Relaxed structures from a DFT study of Si on Hf's site near the interface of amorphous HfO2 on amorphous In3GaZn2O8

They can include metastable forms and reference structures, such as a clean host or a free molecule. Learned potentials proposed many of the starting structures, and made any amorphous part.

A periodic cell (Ga20Hf79In60O320SiZn40, charge +2), relaxed in HSE06:
520
Lattice="11 11 0 -11 11 0 0 0 26.6804" pbc="T T T"
O 4.347 5.777 0.317
In 1.722 9.239 0.273
O 4.334 16.787 0.321
In 1.72 20.247 0.268
O -5.939 11.023 0.518
O 5.047 11.033 0.535
O -7.518 8.293 0.709
O 3.489 8.288 0.712
Ga 0.831 4.075 0.755
Ga 0.83 15.08 0.759
O -0.496 5.39 0.913
O -0.496 16.396 0.907
In -1.353 1.818 0.962
In -1.363 12.827 0.957
O 0.415 7.778 1.114
Zn -5.921 12.881 1.105
Zn 5.067 12.893 1.114
O 0.415 18.78 1.107
O -3.966 5.31 1.43
Zn -4.096 7.394 1.425
Zn 6.902 7.401 1.424
O -3.966 16.312 1.424
O -3.572 9.681 1.476
O 7.432 9.675 1.464
O -2.142 18.359 1.541
O -2.142 7.36 1.563
In -1.391 9.403 1.794
In -1.388 20.399 1.796
O 0.606 2.583 1.913
O 0.697 10.211 1.899
In -9.088 11.941 1.919
In 1.9 11.942 1.932
O 0.6 13.589 1.911
O 0.697 21.214 1.897
O 1.942 5.069 1.96
In -6.145 9.524 1.958
In 4.847 9.527 1.966
O 1.937 16.072 1.971
In 3.664 6.528 2.099
In 3.659 17.532 2.104
Zn -3.784 11.411 2.331
Zn 7.214 11.411 2.311
In -2.1 5.271 2.354
Ga 0.736 6.461 2.406
O -7.432 13.152 2.431
O 3.557 13.155 2.438
Zn -5.058 15.136 2.445
In -2.101 16.283 2.35
Ga 0.735 17.469 2.405
O -1.765 11.417 2.484
O 9.233 11.41 2.491
O -4.548 13.289 2.51
O 6.449 13.287 2.517
Zn 5.943 15.137 2.453
O -1.822 3.209 2.775
O -5.624 7.631 2.758
O 5.381 7.633 2.756
O -1.824 14.222 2.774
O -7.89 10.412 2.918
O 3.105 10.411 2.926
Zn 3.024 3.821 3.258
O 2.123 7.365 3.262
Zn 3.02 14.824 3.272
O 2.118 18.373 3.264
O 4.606 5.043 3.439
O 4.602 16.044 3.443
O -5.243 10.707 3.562
O 5.761 10.709 3.558
O -0.511 5.988 3.655
In 1.522 9.252 3.699
O -0.512 16.99 3.654
In 1.526 20.263 3.703
Zn 4.2 11.85 3.849
O -0.754 9.104 3.887
Zn -6.803 11.848 3.852
O -0.752 20.097 3.89
In 0.002 3.335 4.008
Zn 7.771 13.44 3.976
Zn -3.23 13.452 3.969
In -0.005 14.353 4.005
O -3.111 5.63 4.242
O -3.104 16.636 4.244
O 0.643 1.271 4.332
O 0.642 12.287 4.32
In -1.074 11.121 4.524
In 9.925 11.11 4.539
O 1.847 3.988 4.744
In -5.253 6.586 4.663
In 5.755 6.586 4.661
In -1.784 7.395 4.666
In -1.775 18.394 4.688
O 1.838 14.995 4.756
O -3.742 8.1 4.876
O 7.265 8.102 4.882
O -3.007 11.683 4.939
O 7.994 11.676 4.955
In -4.389 9.938 5.333
In 6.61 9.939 5.333
O -7.551 12.295 5.518
O 3.438 12.308 5.508
O -1.206 3.671 5.64
O -1.206 14.676 5.649
O 3.814 6.902 5.68
O -3.94 14.101 5.681
O 7.058 14.097 5.687
O 3.805 17.907 5.686
O -9.171 9.305 5.757
O 1.82 9.292 5.753
Ga -2.918 4.656 5.851
Ga -2.914 15.66 5.854
In 2.589 5.249 6.207
In 2.572 16.265 6.215
O -4.698 5.518 6.35
O 4.714 9.704 6.332
In -9.489 12.081 6.269
In 1.5 12.11 6.261
O -4.69 16.514 6.348
O -6.272 9.693 6.355
Ga -7.674 8.463 6.536
Ga 3.327 8.461 6.519
O -0.377 11.019 6.538
O -1.128 7.909 6.555
O 10.63 10.991 6.553
O -1.104 18.892 6.576
Ga -6.754 11.396 6.923
Ga 4.234 11.402 6.908
In -3.383 12.434 6.94
Zn -5.501 14.595 6.867
Zn 5.493 14.603 6.866
Zn 0.283 9.159 6.976
In 7.607 12.426 6.958
Zn 0.31 20.14 7.005
O -3.565 10.37 7.207
O 7.41 10.362 7.218
O -5.442 12.571 7.4
O 5.542 12.575 7.392
O 3.823 4.25 7.486
O -2.203 5.284 7.46
O 1.01 5.477 7.477
O 3.812 15.26 7.481
O -2.203 16.286 7.471
O 1.002 16.479 7.502
In -0.439 3.942 7.659
In -0.451 14.951 7.676
O 0.832 2.216 7.929
Ga -1.869 7.016 7.937
O -8.267 11.268 7.938
O 2.721 11.287 7.927
O 0.819 13.224 7.943
Ga -1.85 18.012 7.965
O -1.934 2.293 8.079
O -1.943 13.3 8.092
Zn -4.672 6.057 8.166
Zn -4.636 17.044 8.164
O 2.804 8.099 8.259
O 2.774 19.09 8.266
In -0.723 11.569 8.575
In 10.29 11.554 8.58
O -3.483 7.536 8.743
O -4.678 15.08 8.819
O 6.303 15.095 8.816
O -3.465 18.532 8.758
O 0.462 9.762 8.872
O 0.474 20.733 8.906
Zn 1.457 6.698 8.955
Zn 1.45 17.68 9.002
In -3.974 9.637 9.076
In 7.024 9.639 9.093
O -0.595 6.999 9.272
Zn 2.129 12.91 9.348
O -0.6 17.98 9.325
Zn -5.585 12.322 9.405
Zn 5.401 12.327 9.394
Zn -8.885 12.918 9.372
In 4.288 4.457 9.525
In -8.376 9.777 9.544
In 2.603 9.781 9.523
In 4.263 15.483 9.517
O -5.948 10.389 9.584
O 5.008 10.392 9.587
In -3.004 3.366 9.741
O -1.976 10.032 9.74
O 7.265 12.272 9.723
O -0.99 4.22 9.79
O -5.793 6.435 9.826
O 5.254 6.41 9.817
O 9.022 10.021 9.759
O -3.723 12.269 9.757
In -3.009 14.348 9.78
O -0.993 15.22 9.825
O -7.02 13.45 9.901
O 3.963 13.47 9.877
O 2.646 5.649 10.244
Ga -0.509 8.775 10.243
O 2.607 16.597 10.297
Ga -0.504 19.765 10.276
O -0.592 1.17 10.534
O -0.614 12.177 10.549
O 1.302 8.025 10.712
Ga -1.223 5.879 10.766
O -8.695 11.437 10.764
O 2.308 11.439 10.756
Ga -1.226 16.871 10.837
O 1.29 18.965 10.795
In -4.055 7.037 10.973
In 6.981 7.024 10.979
In 3.761 7.183 11.092
O 1.629 2.956 11.172
O -3.024 5.269 11.175
O -4.303 9.08 11.194
O 6.633 9.051 11.169
In 8.49 11.597 11.238
O -3.02 16.237 11.224
In 3.689 18.157 11.166
O -1.84 7.639 11.285
In -2.526 11.54 11.255
O 1.618 13.917 11.258
O -1.859 18.63 11.338
O -7.408 9.14 11.484
O 3.558 9.138 11.542
Ga -5.821 10.11 11.545
Ga 5.154 10.125 11.534
In -0.405 3.009 11.575
In -0.43 14.011 11.583
O -2.503 2.712 11.772
Zn 0.713 11.367 11.8
O -2.511 13.668 11.822
Zn -10.263 11.342 11.852
In -7.443 12.911 11.925
In 3.572 12.921 11.896
O 3.999 4.058 12.142
In 2.004 4.776 12.092
O -0.216 9.683 12.121
O -0.228 20.649 12.132
O -0.147 5.218 12.165
O -5.545 11.882 12.249
O 5.413 11.892 12.221
O 3.99 15.03 12.188
In 1.981 15.739 12.188
O -0.211 16.143 12.273
O -5.638 6.728 12.549
O 5.368 6.745 12.534
In 1.302 8.297 12.774
Zn -2.996 4.205 12.915
In 1.167 19.184 12.872
In -1.901 8.692 13.05
O 8.031 10.744 13.026
Zn -3.004 15.158 12.961
In -1.946 19.823 13.04
O -2.816 10.679 13.111
O -0.161 1.507 13.157
O 2.584 6.586 13.2
O -0.205 12.539 13.231
O 2.578 17.56 13.194
Ga 4.913 5.113 13.289
Ga 4.939 16.089 13.304
O -5.793 9.846 13.636
O -8.342 12.019 13.589
O 2.671 11.979 13.574
O 5.193 9.875 13.652
O -4.681 15.089 13.795
O 1.232 3.928 13.947
O -0.317 7.46 13.851
O 6.363 15.107 13.859
O -0.443 18.344 13.935
Zn -5.166 8.035 13.981
Zn 5.785 8.047 13.955
O 1.166 14.831 14.037
O -3.307 7.717 14.104
O 7.649 7.876 14.099
Hf -4.645 11.435 14.218
Hf 6.348 11.445 14.201
Zn -7.633 10.328 14.296
O -1.832 4.598 14.422
Hf -0.042 5.55 14.368
Zn 3.41 10.283 14.358
Zn -1.309 11.48 14.425
Hf -0.145 16.397 14.526
Hf 1.296 12.874 14.629
O -1.993 15.524 14.62
O 2.18 19.759 14.65
Hf 1.203 2.028 14.683
O 2.152 8.796 14.655
Zn 9.771 11.777 14.691
O 4.264 16.294 15.04
O 4.369 5.361 15.066
O 5.186 12.94 15.136
O -5.69 12.972 15.161
Hf 3.088 7.016 15.348
O -10.52 10.987 15.393
O 8.054 11.515 15.396
O -2.919 11.706 15.365
Hf 3.089 17.993 15.355
O 0.392 11.132 15.458
Zn -2.732 6.704 15.578
Zn -2.605 18.041 15.555
O -0.549 2.472 15.659
O -6.156 7.983 15.671
O 4.839 8.028 15.669
O 1.477 5.901 15.826
Hf -5.152 14.92 15.774
Hf 5.77 14.918 15.819
O 1.389 16.955 15.84
O -5.149 10.736 16.11
O -1.002 5.958 16.245
O 5.836 10.765 16.159
O 2.398 13.314 16.242
O -8.514 13.392 16.226
O -7.874 10.729 16.256
O 3.071 10.714 16.272
O -0.563 14.644 16.315
O -3.803 16.454 16.323
O -1.171 17.014 16.337
Hf -1.749 3.877 16.446
O -4.102 5.48 16.401
O 7.448 13.854 16.432
O -3.323 14.058 16.391
Si -2.243 15.435 16.398
Hf -9.626 9.783 16.66
Hf 1.312 9.754 16.715
Hf -6.657 12.22 16.848
Hf 4.338 12.162 16.861
O -3.364 7.955 17.06
O 7.611 7.995 17.09
O 2.429 7.883 17.24
Hf -5.19 8.958 17.18
Hf 5.782 8.97 17.193
Hf 7.788 11.971 17.33
Hf -3.132 12.064 17.313
O -6.323 14.44 17.329
O 2.454 18.84 17.259
O -0.226 8.319 17.366
O 4.5 14.419 17.361
O 0.2 15.087 17.447
O -0.231 19.365 17.368
O 0.144 4.142 17.598
Hf 0.622 6.43 17.638
O -1.512 10.718 17.642
O 9.463 10.738 17.678
Hf 0.65 17.534 17.673
Hf 2.032 3.351 17.899
Hf 2.197 14.295 17.92
O -2.316 15.656 18.069
O -1.741 2.133 18.23
O -2.357 4.708 18.21
Hf -1.986 8.858 18.344
O -5.008 12.332 18.253
O 5.944 12.299 18.313
Hf -3.917 6.055 18.354
O -5.693 7.426 18.431
O 5.32 7.393 18.413
O -1.75 13.033 18.368
Hf -3.915 17.106 18.354
Hf -1.972 19.881 18.369
O -6.497 9.942 18.5
O 4.49 9.92 18.514
O -3.776 10.063 18.499
O 7.21 10.065 18.524
O -9.702 10.71 18.46
O 1.298 10.682 18.485
O 2.184 5.222 18.695
O 3.395 12.818 18.693
O -7.611 12.913 18.661
O 2.097 16.17 18.686
O 0.924 2.168 19.116
O 0.926 13.186 19.096
Hf -0.493 0.616 19.224
Hf -0.506 11.577 19.261
O -4.969 15.826 19.272
O 5.965 15.807 19.272
Hf -0.939 3.722 19.436
Hf -7.365 8.178 19.4
Hf 3.623 8.17 19.426
Hf -5.737 14.02 19.435
Hf -0.951 14.674 19.378
O -0.321 16.866 19.444
O -0.306 5.914 19.504
O -2.648 7.23 19.505
Hf 5.267 13.997 19.481
O -2.644 18.204 19.491
O 1.49 18.732 19.705
O 1.527 7.757 19.766
O -0.971 9.526 19.99
Hf -5.083 10.715 20.017
Hf 5.898 10.705 20.05
O -0.983 20.531 20
Hf -8.485 11.703 20.078
Hf 2.506 11.689 20.138
O -4.166 13.45 20.498
O 6.853 13.468 20.524
Hf 1.541 5.809 20.634
O 3.649 6.569 20.645
O -2.325 15.511 20.609
Hf 1.52 16.794 20.63
O 3.614 17.565 20.627
O -1.147 1.979 20.693
O -2.292 4.534 20.716
O -8.283 9.73 20.724
O -6.467 12.053 20.7
O -1.143 12.981 20.728
O 2.726 9.735 20.76
O 4.534 12.049 20.751
O 5.064 9.034 20.895
O -5.932 9.05 20.884
O 0.496 4.026 21.027
O -10.347 11.214 20.989
O 0.648 11.211 21.021
O 0.449 15.037 21.029
Hf -1.693 6.368 21.14
O -6.681 14.713 21.13
O 4.302 14.7 21.144
Hf -1.684 17.319 21.129
Hf 0.707 9.095 21.212
Hf 0.713 20.099 21.184
O -3.675 10.634 21.382
O 7.322 10.627 21.39
O -8.68 12.95 21.704
O 2.309 12.962 21.73
O 0.115 17.994 21.837
O 0.116 7.004 21.879
Hf -3.486 3.52 22.023
Hf -3.47 14.494 21.985
Hf 0.338 2.172 22.079
O -2.942 7.62 22.113
Hf 0.323 13.189 22.103
O -2.919 18.599 22.089
Hf 4.406 5.502 22.233
Hf 4.39 16.513 22.227
O -4.592 5.226 22.385
O -4.573 16.209 22.37
O 2.272 5.66 22.527
O 2.258 16.647 22.522
Hf -7.09 9.158 22.595
Hf 3.91 9.152 22.623
Hf -6.824 13.165 22.645
Hf -2.785 9.535 22.679
Hf 8.235 9.517 22.664
Hf 4.168 13.168 22.677
O 1.975 8.578 22.831
O -0.767 9.415 22.8
O 1.973 19.573 22.801
O -0.749 20.408 22.787
O -2.129 16.315 23.012
O -2.148 5.348 23.068
O -6.786 11.056 23.106
O 4.204 11.053 23.129
O -6.206 7.384 23.248
O -4.781 13.374 23.232
O -2.087 2.621 23.282
O 4.816 7.381 23.261
O 6.207 13.376 23.259
O -2.078 13.62 23.279
O 4.05 4.057 23.627
O 4.045 15.07 23.634
O 0.608 0.696 23.71
O 0.603 11.702 23.728
O 0.438 3.268 23.814
Hf -3.727 6.593 23.807
Hf 1.36 6.877 23.83
O 0.443 14.281 23.831
Hf -3.718 17.576 23.785
Hf 1.368 17.881 23.822
O -2.371 10.92 24.249
O 8.633 10.909 24.238
O 7.306 8.634 24.253
O -3.719 8.653 24.27
Hf -1.275 4.226 24.562
O -7.776 12.843 24.554
O 3.229 12.848 24.579
Hf -1.28 15.235 24.564
Hf -0.476 10.264 24.698
Hf -3.45 12.71 24.666
Hf 7.554 12.702 24.673
Hf -0.468 21.261 24.685
O -7.232 9.218 24.83
O 3.774 9.21 24.844
O -0.056 5.922 24.906
O -4.853 11.209 24.929
O 6.15 11.197 24.942
O -0.049 16.928 24.892
O -5.234 5.824 25.003
O 5.778 5.813 24.993
O 2.828 6.315 25.034
O 2.824 17.324 25.032
O 0.6 8.519 25.241
O 0.61 19.521 25.232
Hf 1.179 1.914 25.254
Hf -6.859 11.134 25.259
Hf 4.14 11.13 25.278
Hf 1.175 12.918 25.269
O -2.539 17.213 25.429
O -2.964 3.515 25.474
O -2.566 6.244 25.472
O -2.968 14.518 25.469
Hf 3.85 4.34 25.599
Hf -6.498 7.41 25.595
Hf 4.511 7.398 25.591
Hf 3.852 15.348 25.608
Hf -3.7 9.913 26.085
Hf 7.316 9.897 26.072
O -0.134 0.577 26.187
O -0.403 3.122 26.206
O -1.695 9.162 26.217
O -0.142 11.583 26.199
O -0.41 14.129 26.207
O -1.685 20.154 26.206
O 2.164 3.521 26.277
Zn -4.239 4.689 26.309
O 2.162 14.529 26.284
Zn -4.247 15.681 26.308
Hf -0.967 7.12 26.367
O -5.734 14.192 26.4
O 5.267 14.203 26.412
Hf -0.958 18.12 26.356
O 6.067 8.306 26.544
O -8.608 11.302 26.499
O 2.385 11.295 26.505
O -4.946 8.314 26.562
O -3.037 11.975 26.617
O 7.976 11.965 26.617
